Simulation summary

Q: What does LDA give for NiCo₃S₈ (C2/m)?
A: The computed band gap is 0.00 eV.

Task: estimate the M06-SX result for TaNbPt2Si2 (Pmn21).
Answer: density of states within about 0.4 eV of the Fermi level 0.341 states/eV per atom

Task: estimate the vdW-DF-C09 result for NiCa₂C₂(010) (P3̄m1) (t_film = 8.9 Å).
Answer: work function 2.01 eV

Q: What does OFR2 give for In substituting for Si in PuRu2Si2 (I4/mmm) (1 in 10)?
A: The density of states within about 0.4 eV of the Fermi level is 1.419 states/eV per atom, the spin polarisation near the Fermi level is 61.65 %, the net spin moment of the cell is 25.52 μB and the largest spin moment on one atom is 4.981 μB.

Q: What does MACE-MPA-0 (machine-learned potential) give for NbTaN (P3̄m1)?
A: The formation energy is -0.85 eV per atom.

Q: What does r2SCAN give for the (11-20) surface of IrCo4Ni2 (R3m) (6.3 Å film)?
A: The mean distance to the nearest neighbour is 2.370 Å, the distance between the film's outermost nuclei is 5.170 Å and the shortest distance between two atoms is 2.308 Å.

Task: estimate the PBEsol result for a Hg_Al center in AlNi₄La₂P₃ (P4̄m2) (1 out of 4).
Answer: density of states within about 0.4 eV of the Fermi level 0.574 states/eV per atom

Task: estimate the HSE06 result for AlGa₂As₃(101̄0) (P31m) (t_film = 18.0 Å).
Answer: ionization potential 5.43 eV